Simulation summary

OH-terminated amorphous Al₂O₃ (7.2 OH nm⁻²), reaction [C2H5O]* + MoOCl4 → Cl* + [C2H5O]MoOCl3 at a full inhibitor layer of ethanol (bound by EtOH + OH* → C2H5O* + H2O; 5.4 per nm²), less one molecule per cell,, 1.11 nm² of surface per supercell
functional: optB88-vdW//r²SCAN+rVV10
remark: not checked against measurements; an unconfirmed saddle; one patch of a glass that a learned potential made; the slab has a lower form
ETS relative to the separated reactants: -0.52 eV
activation energy Ea referenced to the adsorbed state: 0.56 eV

OH-terminated amorphous TiO₂ (4.1 OH nm⁻²), reaction [C6H5N]H* + Hf(NMe2)4 → [C6H5N]Hf(NMe2)3* + HNMe2 (Hf(NMe2)4 = tetrakis(dimethylamido)hafnium) at a full inhibitor layer of aniline (bound by aniline + OH* → C6H6N* + H2O; 2.7 per nm²), less one molecule per cell,, 1.46 nm² of surface per supercell
functional: r²SCAN+rVV10
remark: not checked against measurements; one patch of a glass that a learned potential made
ETS relative to the separated reactants: -0.57 eV
activation energy Ea referenced to the adsorbed state: 1.70 eV
energy of the adsorbed products relative to the separated reactants: -1.36 eV
overall reaction energy, separated reactants to separated products: -0.83 eV

OH-terminated amorphous SiO₂ (4.1 OH nm⁻²), reaction [C7H17NO2Si]H* + MoCl5 → [C7H17NO2Si]MoCl4* + HCl at a full inhibitor layer of (3-aminopropyl)triethoxysilane (bound by APTES + H* → SiC7H18NO2* + C2H6O; 1.4 per nm²), less one molecule per cell,, 1.45 nm² of surface per supercell
functional: rev-vdW-DF2//r²SCAN+rVV10
remark: not checked against measurements; an unconfirmed saddle; one patch of a glass that a learned potential made; the slab has a lower form
ETS relative to the separated reactants: 0.19 eV
activation energy Ea referenced to the adsorbed state: 1.45 eV

bare W(110) slab, reaction Hf(NMe2)4 → C8H23HfN4* + H* (by C-H scission; Hf(NMe2)4 = tetrakis(dimethylamido)hafnium) at a full inhibitor layer of 3-hexyne (bound by hexyne → C6H9* + ½ H2; 3.4 per nm²), less one molecule per cell,, 1.48 nm² of surface per supercell
functional: rev-vdW-DF2//r²SCAN+rVV10
remark: not checked against measurements
ETS relative to the separated reactants: 0.07 eV
activation energy Ea referenced to the adsorbed state: 0.80 eV
change in transition-state energy on inhibition, inhibited minus uninhibited, most favourable site on each surface: 3.11 eV
energy of the adsorbed products relative to the separated reactants: -0.52 eV